Ge3Si2C3 (Pm), +2.4% biaxial strain in the (100) plane by MACE-MPA-0 (machine-learned potential) -> strain energy 7.575 meV per atom, average in-plane normal stress (+ tensile, − compressive) 3.539 GPa
ZrSi$_{5}$N$_{8}$ (R$\bar{3}$m, no. 166) by DFT (PBEsol) (remark: without LO-TO splitting) -> highest phonon wavenumber at q = 0 (without LO–TO splitting) 926 cm-1
GaAs (R$\bar{3}$m, no. 166) by MACE-MPA-0 (machine-learned potential) -> lowest optical phonon frequency at Γ (imaginary shown as negative) 52.85 cm-1
TeSeO6 (Pmma) by DFT (PBE) -> calculated density 4.521 g/cc, avg. NN distance r$_{NN}$ 1.838 Å, lattice parameter along the a axis 7.589 Å, unit-cell parameter b 7.499 Å, c 3.905 Å, mean distance between the tellurium site and the 5 closest atoms 1.918 Å